{"formula": "Si(111), with one CH3 on each top Si atom", "case": "recoil ejection of H from the surface, kick along the outward normal to the H atom, which has 1 H-C bond to the surface and is outermost, 1.15 nm² cell at 0 K", "xc": "r2SCAN meta-GGA", "length of its H-C bond to the surface (before the kick) [Å]": 1.09, "Bader charge of the kicked H (before the kick) [e]": 0.02, "mean Bader charge of the C bonded to it (before the kick) [e]": -0.71}
{"formula": "α-cristobalite SiO2(101) with 4.9 Si-CH3 per nm²", "case": "recoil ejection of H from the surface, kick along the outward normal to the H atom, which has 1 H-C bond to the surface and is outermost, 1.63 nm² cell at 0 K", "xc": "r2SCAN meta-GGA", "length of its H-C bond to the surface (before the kick) [Å]": 1.09, "Bader charge of the kicked H (before the kick) [e]": 0.02, "mean Bader charge of the C bonded to it (before the kick) [e]": -0.81}